Simulation summary

Within ωB97M-V with measured sublimation enthalpies, the reaction 5/2 [Al(N(CH3)2)3]2(g) + TaBr5(g) → Ta(s) + 5 Al(N(CH3)2)2Br(g) + 5 CH3NCH2(g) + 5/2 H2(g) (remark: this method missed its lab check) is found to have a reaction enthalpy ΔH at T = 298 K of 9.58 eV.
The reaction CHO2* + H* → HCOOH at a full inhibitor layer of HCOOH (bound by HCOOH + OH* → CHO2* + H2O; 4.5 per nm²) on a-Al₂O₃ (7.2 OH/nm²) (1.11 nm² cell) was studied in rev-vdW-DF2//r2SCAN+rVV10 (remark: r2SCAN+rVV10 missed its lab check on layers' densities and losses; one patch of a glass that a learned potential made; other bonds change too; the slab has a lower form), where its E_a equals 1.03 eV, its reaction energy to the adsorbed products equals 0.94 eV, its ΔE_rxn to the separated products equals 1.35 eV and its by-product desorption energy equals 0.41 eV.
Within scalar-relativistic ωB97M-V, the lutetium–platinum neutral-atom pair in isolation (lowest electronic state found, head-on collision, by centre-of-mass energy) (remark: not checked against measurements; lacks spin-orbit coupling, which matters here) is found to have a minimum approach distance at an energy of 1 eV of 1.800 angstrom, a minimum approach distance at an energy of 3 eV of 1.743 angstrom, a minimum approach distance at an energy of 10 eV of 1.617 angstrom, a minimum approach distance at an energy of 30 eV of 1.439 angstrom and a minimum approach distance at an energy of 100 eV of 1.205 angstrom.
An O atom (neighbours Zn at 1.97 Å (which has 4 O), Zn at 2.05 Å (4 O), In at 2.15 Å (4 O), In at 2.21 Å (6 O); 3.51 Å from the defect) at an O vacancy (charge +1; the missing O was bonded to 1 In and 3 Zn; nearest metals In at 1.9 Å, Zn at 2.0 Å, Zn at 2.1 Å, Zn at 2.3 Å and Zn at 3.4 Å) in non-crystalline In-Zn oxide of metal composition In:Zn = 1:3 was studied in HSE06 on r2SCAN geometries (remark: not checked against measurements; a learned potential made the glass; it may ionize in a larger cell; this form is never the stable one in HSE06), where its isotropic ¹⁷O hyperfine constant a_iso equals -32.5 MHz, its ¹⁷O hyperfine tensor eigenvalue closest to zero equals -25.5 MHz, its ¹⁷O hyperfine tensor eigenvalue of second-largest magnitude equals -25.7 MHz and its ¹⁷O hyperfine principal value (largest in magnitude) equals -46.4 MHz.
the aqueous equilibrium [Zn(C6H4O2)(H2O)4] + C6H4O2²⁻ ⇌ [Zn(C6H4O2)2]²⁻ + 4 H2O (ligand, in any protonation state: catecholate) was studied in ωB97M-V/C-PCM//B3LYP-D4 with no outer waters (remark: the same calculation in ωB97M-V/SMD missed its lab check), where its binding constant expressed as log10 K at 25 °C equals 30.4.
Within binary-encounter-Bethe (BEB) theory on Hartree-Fock orbitals with an ωB97M-V threshold, gaseous Ir(O2CH)2 (name: bis(formato)iridium) (remark: not checked against measurements; Hartree-Fock's electronic state may differ from DFT's) is found to have an electron-impact total ionization cross section (TICS) at 10 eV of 0.0800 Å², an electron-impact total ionization cross section (TICS) at 12 eV of 0.360 Å², an electron-impact total ionization cross section (TICS) at 15 eV of 1.32 Å², an electron-impact total ionization cross section (TICS) at 20 eV of 3.65 Å², an electron-impact total ionization cross section (TICS) at 30 eV of 7.89 Å² and an electron-impact total ionization cross section (TICS) at 50 eV of 12.0 Å².
RuO₄ (g) + 4 HCOOH (g) = Ru (s) + 4 CO₂ (g) + 4 H₂O (g) was studied in RPBE//rev-vdW-DF2 (remark: this method missed its lab check, putting depositions too far uphill), where its ZPE-uncorrected reaction energy (electronic energies only) equals -6.45 eV, its reaction Gibbs energy at 200 °C with all gaseous species at partial pressures of 1 bar equals -8.34 eV, its reaction Gibbs energy at 300 °C with all gaseous species at partial pressures of 1 bar equals -8.73 eV and its reaction Gibbs energy at 400 °C with all gaseous species at partial pressures of 1 bar equals -9.12 eV.
Within harmonic transition-state theory on optB88-vdW//rev-vdW-DF2, the dissociation of adsorbed BOH into adsorbed OH and B on Mo(110) (remark: the same calculation in rev-vdW-DF2 missed its lab check on barriers) is found to have a log10(k_1/s⁻¹), forward step, T = 200 °C of -2.6, a log10(k_1/s⁻¹), forward step, T = 300 °C of 0.0, a log10(k_1/s⁻¹), forward step, T = 400 °C of 1.7 and a log10 of the reverse rate coefficient in s⁻¹ per surface site at 300 °C, for unit coverages of the reacting species of 1.5.
A silicon antisite on the hafnium site in HfSiO₄ in I4₁/amd (charge -1, spin 1/2, about C1 symmetry, nucleus: O with 1 Si at 1.61 Å and 1 Hf at 2.02 Å, 2.52 Å from the atom with the most spin) was studied in DD-PBE0 on HSE06 geometries, where its ¹⁷O A_iso equals -21.5 MHz, its b(¹⁷O) in A∥ = a + 2b equals -4.71 MHz, its nuclear quadrupole coupling constant of ¹⁷O equals -3.40 MHz and its Voronoi atomic spin population ρ equals 0.035 electrons.
Tl at the Σ5 (310)[001] symmetric tilt grain boundary in fcc Au (most stable site, one solute atom per 0.54 nm²) was studied in r2SCAN, where its distance between the thallium solute and its closest gold neighbor equals 2.92 angstrom, its Bader charge on the Tl solute atom equals 0.55 e and its Voronoi cell volume of the Tl solute equals 21.7 Å^3.
The reaction O-H* + HfCp2Me2 → O-Hf(C5H5)2Me* + CH4 (HfCp2Me2 = bis(cyclopentadienyl)dimethylhafnium) at a full inhibitor layer of aniline (bound by aniline + OH* → C6H6N* + H2O; 4.2 per nm²) on a-HfO₂ (6.7 OH/nm²) (1.19 nm² cell) was studied in rev-vdW-DF2//r2SCAN+rVV10 (remark: not checked against measurements; from a constrained structure, not a true saddle; one patch of a glass that a learned potential made), where its ΔE_TS (vs. separated reactants) equals 5.49 eV, its energy barrier with respect to the adsorbed state equals 6.07 eV and its shift of the transition-state energy by the inhibitor, inhibited less uninhibited surface, each at its best site equals 5.76 eV.
The band of the umbrella of SiH3 bonded to Si (2 modes per cell) at the reacting site after the step Si2H6(g) → SiH3* + SiH3* (at the two atoms of one dimer (bare Si and bare Si)) on H/Si₀.₅Ge₀.₅(001)-(2×1) (covered except at the reacting site) (2.5 nm² cell) was studied in PBEsol (remark: not checked against measurements; the product may have lower forms), where its integrated IR absorption intensity per cell, polarised along the surface normal equals 170 km/mol.
the silver–thallium neutral-atom pair in isolation (lowest electronic state found, head-on collision, by centre-of-mass energy) was studied in scalar-relativistic Hartree-Fock (remark: not checked against measurements), where its minimum approach distance at an energy of 300 eV equals 1.019 angstrom, its minimum approach distance at an energy of 1000 eV equals 0.761 angstrom and its minimum approach distance at an energy of 3000 eV equals 0.559 angstrom.
the gas-phase dissociative electron attachment e⁻ + TeCl(NH2) → Te(NH2)⁻ + Cl was studied in B2GP-PLYP-D3(BJ)//ωB97X-D3(BJ) (remark: not checked against measurements), where its thermodynamic threshold (T = 0 K) equals 1.19 eV.
Within r2SCAN+rVV10, a gain peak (mostly the antisymmetric deformation of CH3 bonded to Si) in the infrared difference spectrum (after less before, reacting groups only, field normal to the surface, 20 cm-1 line width) of the step Si-H* + SiMe3(NMe2) → Si-SiMe3* + HNMe2 on 2×1-reconstructed (100) face of silicon with one hydrogen atom chemisorbed on every dimer atom (1.2 nm² cell) (remark: the product may have lower forms) is found to have a harmonic frequency of 1439 cm-1.
The aluminum–zinc complex (Al(Ga)–Zn(Ga)) in indium gallium zinc oxide InGaZnO₄ in P2/m (Ga and Zn ordered in rows, charge 0, spin 1/2, about Cs symmetry, nucleus: In with 6 O at 2.15 to 2.23 Å, 4.42 Å from the atom with the most spin, mean of 2 alike) was studied in DD-PBE0 on HSE06 geometries (remark: the isotropic part lacks core polarization), where its isotropic hyperfine coupling constant a_iso for ¹¹⁵In equals -14.2 MHz and its ¹¹⁵In anisotropic HF coupling A_aniso (A∥ = A_iso + 2A_aniso) equals 0.60 MHz.
Within PBEsol + Landauer transport, the fcc Rh(111) / L10 TiAl(101) junction (listed from the bottom up, matched at 13:6 surface cells, strained by up to 1%, each crystal's close-packed rows turned from the last one's by 16°) (remark: the same calculation in r2SCAN missed its lab check on sharp joins of pure metals; an idealized interface; its magnetic state is unsure) is found to have a spin-resolved specific resistance (spin up) of 2.16 fΩ m² and a specific resistance for spin-down electrons of 2.16 fΩ m².
Within HSE06, a vacancy of Ga in zinc-blende GaAs in F-43m (net spin 3 μB at charge 0 and 2 μB at charge -1) (remark: the spin is unsure) is found to have a charge-state transition level (0/−) referenced to the VBM of 0.20 eV and a charge-state transition level (0/−) under the CBM of 1.15 eV.
wurtzite AlN with Y on 16.7% of the cation sites (stress-free, one quasi-random Al40Y8N48 cell, uniform polarization reversal through the layered hexagonal structure) was studied in LDA (remark: not checked against measurements), where its polarization reversal barrier equals 192.1 meV per formula unit and its reaction energy of polarization switching, E_final − E_initial, without dopant rearrangement equals 4.8 meV per formula unit.
Within DD-PBE0, substitutional F at the O site in a-InGaZnO with In:Ga:Zn = 2:1:1 (at an O site originally bonded to Ga at 1.83 Å, Ga at 1.84 Å, Zn at 2.03 Å) (remark: a learned potential made the glass; not checked against measurements; one site in one model) is found to have an energy change on filling the oxygen vacancy from ½F₂ (charge 0 before and +1 after, Fermi level at the conduction band edge, negative if favourable) of -4.29 eV and an energy change on filling the oxygen vacancy from ½F₂ (charge +2 before and +1 after, Fermi level at the conduction band edge, negative if favourable) of -4.23 eV.
Within scalar-relativistic r2SCAN, the fluorine–zirconium neutral-atom pair in isolation (lowest electronic state found) is found to have a HOMO eigenvalue at an interatomic distance of 1.6 Å of -2.85 eV.
An O atom (bonded to 1 In, 1 Ga and 1 Zn; 3.16 Å from the defect) at interstitial H (charge -1; as a hydroxyl; nearest metals In at 2.6 Å, In at 2.6 Å, In at 2.8 Å, Zn at 3.1 Å and In at 3.2 Å) in amorphous In-Ga-Zn oxide (In:Ga:Zn = 2:2:1) was studied in r2SCAN (remark: not checked against measurements; a learned potential made the glass; metals trap two of the electrons, and in HSE06 such forms are almost never as stable as charge +1; includes a lasting rearrangement of the glass; without the cell's charged background, about 0.2 eV higher per unit of positive charge; with the core hole its sign may differ), where its O 1s binding energy shift without final-state effects, relative to the O average in the defect-free film equals -0.82 eV and its initial-state O 1s core-level shift (CLS) from the same atom's binding energy in the pristine structure equals 0.04 eV.
Within ωB97M-V/SMD//B3LYP-D4, the oxidative attack of H₂O₂ on the Ge–Si bond of the Ge(OH)₂F–SiH₃ cluster model of SiGe in water (3 further explicit waters, etchant at 1 mol/L, multistep oxidation) (remark: this method missed its lab check; in ωB97M-V/SMD it lies below a neighboring minimum, so is no barrier from that side) is found to have a ΔG(TS3, H transfer) vs. separated reactants at 25 °C of -27.9 kJ mol⁻¹.
the manganese–yttrium neutral-atom pair in isolation (lowest electronic state found, spin-unrestricted) was studied in scalar-relativistic Hartree-Fock (remark: unlike r2SCAN's), where its number of unpaired electrons (n_α − n_β) at r = 0.45 Å equals 4, its number of unpaired electrons (n_α − n_β) at r = 0.5 Å equals 0.00, its number of unpaired electrons (n_α − n_β) at r = 0.7 Å equals 2, its number of unpaired electrons (n_α − n_β) at r = 0.8 Å equals 2, its number of unpaired electrons (n_α − n_β) at r = 1.2 Å equals 2 and its number of unpaired electrons (n_α − n_β) at r = 1.3 Å equals 2.
Within transition-state theory on HSE06-D3(BJ)//r2SCAN+rVV10, the reaction [C2H2N3]* + Mo(CO)6 → [C2H2N3]Mo(CO)5* + CO at a full inhibitor layer of 1,2,4-triazole (bound by triazole + OH* → C2H2N3* + H2O; 3.4 per nm²) on amorphous SiO2 with 4.1 OH per nm² (1.45 nm² cell, gas at 10 Pa) (remark: not checked against measurements; one patch of a glass that a learned potential made; the slab has a lower form; with estimated vibrations) is found to have an Arrhenius desorption energy E_des of the gaseous product, T = 250 °C of 0.11 eV and a log10 k in s⁻¹ for the product desorption step at 250 °C of 12.4.
Within r2SCAN, an O atom (bonded to 1 In, 1 Ga and 1 Zn; 3.04 Å from the defect) at interstitial H (charge +1; as a hydroxyl; nearest metals In at 2.5 Å, In at 2.6 Å, In at 2.7 Å, In at 2.7 Å and In at 3.0 Å) in amorphous In-Ga-Zn oxide (In:Ga:Zn = 5:1:3) (remark: not checked against measurements; a learned potential made the glass; without the cell's charged background, about 0.2 eV higher per unit of positive charge; with the core hole its sign may differ) is found to have an O 1s binding energy shift without final-state effects, relative to the O average in the defect-free film of 0.41 eV and an initial-state O 1s core-level shift (CLS) from the same atom's binding energy in the pristine structure of 0.07 eV.
Within ωB97M-V/SMD//B3LYP-D4, the solution-phase reaction H₂O₂ + Al(OH)₂(OAlF(OH)(H₂O))(H₂O) → AlF(OH)(OOH)(H₂O) + Al(OH)₃(H₂O) (H2O solvent) (undissociated molecules at 1 mol/L in pure water, no explicit solvent) (remark: checked against only a few measurements) is found to have a Gibbs free energy of reaction at 25 °C of 52.3 kJ mol⁻¹ and an electronic energy difference ΔE_el (products minus reactants) of 66.5 kJ mol⁻¹.
Within r2SCAN+rVV10, cation-deficient wurtzite Zn₀.₆₇Mg₀.₃₃O with 4.17% of cation sites vacant to compensate Zr on 4.17% of cation sites (stress-free, one quasi-random Zn28Mg16Zr2O48 cell, single domain) (remark: not checked against measurements) is found to have an elastic stiffness C11 of 185 GPa, an elastic stiffness C12 of 115 GPa, an elastic stiffness C13 of 99 GPa, an elastic stiffness C33 of 117 GPa and an elastic stiffness C44 of 45 GPa.
A free-standing 0.76 nm diameter [110] nanowire of Cu in Fm-3m (10 atoms per repeat, 300 K, current along the wire) was studied in RPBE on rescaled r2SCAN geometries (remark: not checked against measurements), where its ballistic conductance G_b equals 8.00 G₀, its area-normalized ballistic conductance equals 1.30 ×10¹⁵ S/m², its ballistic G/A as a fraction of the bulk value equals 1.16 and its ratio of electrical conductivity to that of the bulk for a common constant relaxation time equals 1.11.
Within r2SCAN, a nitrogen interstitial in Nb in Im3̄m is found to have a relaxation volume in a 216-site supercell of 7.0 Å^3, a d_min(defect–Nb) of 2.04 angstrom and a Bader charge of the N defect atom of -1.74 e.
the gas-phase reaction AlMe2(NHtBu) → AlMe2(NH2) + Me2C=CH2 was studied in ωB97M-V//PBE0-D3(BJ) (remark: not checked against measurements), where its enthalpy of activation at 298 K (one step) equals 297.5 kJ mol⁻¹, its activation Gibbs energy ΔG‡ at 298 K and 1 bar for a single step equals 296 kJ mol⁻¹, its activation Gibbs energy ΔG‡ at 500 K and 1 bar for a single step equals 295 kJ mol⁻¹ and its activation Gibbs energy ΔG‡ at 700 K and 1 bar for a single step equals 294 kJ mol⁻¹.
the gas-phase dissociative ionization e⁻ + AlF3(NCMe) → AlF2(NCMe)⁺ + F + 2 e⁻ (NCMe: acetonitrile) was studied in r2SCAN-D4//ωB97X-D3(BJ) (remark: not checked against measurements), where its thermodynamic threshold (T = 0 K) equals 12.90 eV.